{"formula": "a free-standing (101) film of 6 cation layers cut from anatase (I41/amd) TiO2", "case": "2×1 cell, bare, doped with 1 Mg for Ti and 1 O vacancy per 39 Å² cell, dopants in the outermost cation layer", "xc": "LDA on r2SCAN+rVV10 geometries", "remark": "not checked against measurements", "solution energy (taking up rock-salt MgO and giving off rutile TiO2) [eV per Mg]": 0.736, "change on doping in the vacuum-level step (face near the dopants minus far face) [eV]": -0.51}
{"formula": "a free-standing (001) film of 6 cation layers cut from monoclinic (P21/c) ZrO2", "case": "2×1 cell, bare, doped with 1 Mg for Zr and 1 O vacancy per 54 Å² cell, dopants in the outermost cation layer", "xc": "LDA on r2SCAN+rVV10 geometries", "remark": "not checked against measurements", "solution energy (taking up rock-salt MgO and giving off monoclinic ZrO2) [eV per Mg]": 0.054, "change on doping in the vacuum-level step (face near the dopants minus far face) [eV]": -0.53}
{"formula": "freestanding Ga2O3 membrane with (100) faces and 6 cation layers, taken from the β polymorph (C2/m)", "case": "hkl referred to a 12.2×3.0×5.8 Å cell, p(2×1) surface cell, clean surfaces, 2 Mg substituting Ga and 1 O vacancy per 35 Å², dopants in the topmost cation layer", "xc": "r2SCAN on r2SCAN+rVV10 geometries", "remark": "not checked against measurements", "solution energy (taking up rock-salt MgO and giving off β-Ga2O3) [eV per Mg]": 0.672, "change on doping in the vacuum-level step (face near the dopants minus far face) [eV]": -0.24}
{"formula": "freestanding corundum-type Al2O3 (α phase, R-3c) nanosheet with (0001) faces and a thickness of 7 cation layers", "case": "hkl referred to a 4.8×4.8×13.0 Å cell, p(2×2) surface cell, clean surfaces, 2 Mg substituting Al and 1 O vacancy per 78 Å², dopants at the film centre", "xc": "one-shot HSE06 on r2SCAN+rVV10 orbitals and geometries", "remark": "not checked against measurements", "solution energy (taking up rock-salt MgO and giving off corundum) [eV per Mg]": 1.541}
{"formula": "free-standing wurtzite (P6_3mc) ZnO(0001) slab with 7 cation layers", "case": "2×2 surface cell, positive face with 2 OH⁻ added, negative face with 2 H⁺ added, 1 Mg replacing Zn per 36 Å² cell, located in the positive face's outermost cation layer", "xc": "r2SCAN+rVV10", "remark": "not checked against measurements", "solution energy (taking up rock-salt MgO and giving off wurtzite ZnO) [eV per Mg]": -0.037}